DFT results

At the PBEsol ΔSCF on r2SCAN+rVV10 geometries level, a surface Al atom (bonded to 5 O, and to O of the adsorbate; 2.0 Å below the adsorbate-free surface's top heavy atom) beside intact adsorbed SiMe3(OH) on a-Al2O3 functionalized with OH at 7.2 groups/nm² (coverage 0.90 per nm²) (remark: its lab check passed, but had no case like this; one small patch, and a learned potential made the glass; the surface is metastable, as it has a lower form; its calibration, in a metal, may not carry over) shows an Al 2p3/2 binding energy (referenced to the vacuum level of the adsorbate-free surface, calibrated to one measured line) of 79.68 eV.

At the HSE06 ΔSCF on r2SCAN+rVV10 geometries level, a surface Al atom (bonded to 3 N, and to O of the adsorbate; 0.1 Å below the adsorbate-free surface's top heavy atom) beside intact adsorbed acetylacetone (enol) on bare AlN(10-10) (coverage 1.08 per nm²) (remark: its lab check passed, but had no case like this; its calibration, in a metal, may not carry over; at best metastable, as a reacted form is lower) shows an Al 2p3/2 binding energy (referenced to the vacuum level of the adsorbate-free surface, calibrated to one measured line) of 77.98 eV.

According to HSE06 ΔSCF on r2SCAN+rVV10 geometries, an Al atom (bonded to 3 C, and to O of the surface) of intact adsorbed AlEt3 on hydroxylated monoclinic HfO2(-111) surface (2.3 terminal OH/nm², 2.3 bridging OH/nm²) (coverage 0.76 per nm²) (remark: its lab check passed, but had no case like this; its calibration, in a metal, may not carry over; a bond of the surface opens) has an Al 2p3/2 binding energy (referenced to the vacuum level of the adsorbate-free surface, calibrated to one measured line) of 77.27 eV.

At the HSE06 ΔSCF on r2SCAN+rVV10 geometries level, an Al atom (bonded to 3 C, and to O of the surface) of intact adsorbed AlEt3 on alpha-quartz SiO2(0001) bearing 9.7 geminal silanol groups per square nanometer (coverage 0.70 per nm²) (remark: its lab check passed, but had no case like this; its calibration, in a metal, may not carry over) shows an Al 2p3/2 binding energy (referenced to the vacuum level of the adsorbate-free surface, calibrated to one measured line) of 77.62 eV.

At the PBEsol ΔSCF on r2SCAN+rVV10 geometries level, a surface Al atom (bonded to 6 Ni and 3 Al, and to N of the adsorbate; 0.2 Å above the adsorbate-free surface's top heavy atom) beside intact adsorbed SiH3(NEt2) on clean NiAl(110) (coverage 1.08 per nm²) (remark: its lab check passed, but had no case like this; its calibration, in a metal, may not carry over) shows a binding energy of the Al 2p3/2 photoemission line (zero at the Fermi level, calibrated using one measured line) of 72.90 eV.

At the PBEsol ΔSCF on r2SCAN+rVV10 geometries level, a surface Al atom (bonded to 6 Ru and 2 Al, and to Hf of the adsorbate; 0.3 Å below the adsorbate-free surface's top heavy atom) beside intact adsorbed HfCl4 on clean RuAl(110) (coverage 1.00 per nm²) (remark: its lab check passed, but had no case like this; its calibration, in a metal, may not carry over; at best metastable, as a reacted form is lower) shows a binding energy of the Al 2p3/2 photoemission line (zero at the Fermi level, calibrated using one measured line) of 71.26 eV.

At the r2SCAN ΔSCF on r2SCAN+rVV10 geometries level, an Al atom (bonded to H and 2 C, and to O of the surface) of intact adsorbed AlHMe2 on OH/H-terminated Si(100)-(2×1) (one of each per dimer, all OH on the same side of the dimer row) (coverage 0.85 per nm²) (remark: its lab check passed, but had no case like this; its calibration, in a metal, may not carry over) shows an Al 2p3/2 binding energy (referenced to the vacuum level of the adsorbate-free surface, calibrated to one measured line) of 77.13 eV.

According to PBEsol ΔSCF on r2SCAN+rVV10 geometries, a surface Al atom (bonded to 9 Al, and to C of the adsorbate; 0.1 Å above the adsorbate-free surface's top heavy atom; one of 3 alike) beside reacted CF2 (split into CF (on Al) and F (on Al)) on pristine aluminum (111) substrate (coverage 0.91 per nm²) (remark: its lab check passed, but had no case like this; other products may be lower) has a binding energy of the Al 2p3/2 photoemission line (zero at the Fermi level, calibrated using one measured line) of 72.57 eV and an EB(Al 2p3/2) − EB(substrate Al 2p3/2) of -0.08 eV.

According to RPBE ΔSCF on r2SCAN+rVV10 geometries, an Al atom (bonded to 3 C, and to 3 Ru of the surface) of intact adsorbed AlEt3 on bare Ru(0001) (coverage 0.99 per nm²) (remark: its lab check passed, but had no case like this; partly dissociated, with a bond stretched by over 18%; its calibration, in a metal, may not carry over) has a binding energy of the Al 2p3/2 photoemission line (zero at the Fermi level, calibrated using one measured line) of 72.73 eV.